| compound | system | method | remark | result |
|---|---|---|---|---|
| titanium–iron neutral-atom pair in isolation | lowest electronic state found, head-on collision, by centre-of-mass energy | scalar-relativistic LDA | not checked against measurements | closest-approach distance at 1000 eV 0.506 Å; closest-approach distance at 3000 eV 0.3404 Å |
| magnesium–titanium neutral-atom pair in isolation | lowest electronic state found, head-on collision, by centre-of-mass energy | scalar-relativistic PBE0 | not checked against measurements | closest-approach distance at 1 eV 2.157 Å; closest-approach distance at 3 eV 1.885 Å; closest-approach distance at 10 eV 1.506 Å; closest-approach distance at 30 eV 1.197 Å; closest-approach distance at 100 eV 0.904 Å; closest-approach distance at 300 eV 0.627 Å |
| an isolated pair of neutral Ni and I atoms | lowest electronic state found, head-on collision, by centre-of-mass energy | scalar-relativistic CCSD(T) | not checked against measurements | closest-approach distance at 1 eV 1.801 Å; closest-approach distance at 3 eV 1.721 Å; closest-approach distance at 10 eV 1.559 Å; closest-approach distance at 30 eV 1.350 Å; closest-approach distance at 100 eV 1.092 Å |
| an isolated pair of neutral Cu and Tc atoms | lowest electronic state found, head-on collision, by centre-of-mass energy | scalar-relativistic CCSD(T) | not checked against measurements | closest-approach distance at 1 eV 1.873 Å; closest-approach distance at 3 eV 1.749 Å; closest-approach distance at 1000 eV 0.606 Å; closest-approach distance at 3000 eV 0.4311 Å |